{"compound": "Zr3CoNi2Al3", "space_group": "P-62m", "system": "(10-10) surface, 5.9 Å film", "method": "MS-B86bl", "electron work function [eV]": 3.36}
{"compound": "(110)-oriented Hf2ZrIrN surface", "space_group": "Cmcm", "system": "film 12.4 angstroms in thickness", "method": "GAM", "electron work function [eV]": 3.44}
{"compound": "LaZrPd2", "system": "(110) thin film, around 7 Å in thickness, indices relative to the ordered structure's axes, outermost La exchanged for Lu", "method": "BLYP", "electron work function [eV]": 2.77}
{"compound": "(110)-oriented PbFe2SnO6 surface", "space_group": "Pmn21", "system": "film 8.9 angstroms in thickness", "method": "rMS-RPBEl", "remark": "not the ground state", "electron work function [eV]": 4.49}
{"compound": "(001)-oriented CrCuAl surface", "space_group": "P4/nmm", "system": "film 8.4 angstroms in thickness", "method": "r²SCAN", "electron work function [eV]": 4.82}
{"compound": "Sc2TaNbGe2", "space_group": "P-4m2", "system": "(001) surface, 7.4 Å film", "method": "HSEsol", "electron work function [eV]": 2.44}
{"compound": "(010)-oriented BaAgF6 surface", "space_group": "C2/m", "system": "film 11.5 angstroms in thickness", "method": "r2SCAN+D3(BJ)", "electron work function [eV]": 7.92}
{"compound": "Cu2Sn3", "system": "(0001) thin film, approximately 8 Å thick, with Ni on the outermost Cu sites", "method": "GGA-PBEsol", "electron work function [eV]": 4.11}
{"compound": "(001)-oriented FeSbTe surface", "space_group": "P21/c", "system": "film 11.7 angstroms in thickness", "method": "GGA-PBEsol", "electron work function [eV]": 4.64}
{"compound": "ZrTiS2Se2", "space_group": "P2/m", "system": "2D slab, 1-layer-thick film", "method": "DFT-LDA", "electron work function [eV]": 5.74}
{"compound": "(110)-oriented Heusler MnRu2Ga surface", "system": "film 6.3 angstroms in thickness", "method": "GGA-PBEsol", "remark": "not the ground state", "electron work function [eV]": 4.72}
{"compound": "Mn2Te3", "space_group": "P63/mcm", "system": "(10-11) surface, 8.1 Å film", "method": "DFT-LDA", "electron work function [eV]": 4.73}
{"compound": "Pt2NiCu3", "space_group": "C2/m", "system": "(100) surface, 15.6 Å film", "method": "HSE12s", "electron work function [eV]": 4.68}
{"compound": "(001)-oriented Ti5Ru6As surface", "space_group": "Immm", "system": "film 19.3 angstroms in thickness", "method": "BEEF-vdW", "electron work function [eV]": 4.68}
{"compound": "(001)-oriented ScPtGe surface", "space_group": "Pnma", "system": "film 3.7 angstroms in thickness", "method": "HSE", "electron work function [eV]": 3.13}
{"compound": "Rh4NiZn", "system": "(100) film, about 13 Å thick (on the ordered crystal's own axes), with Pt for the outermost Ni", "method": "r²SCAN", "electron work function [eV]": 5.12}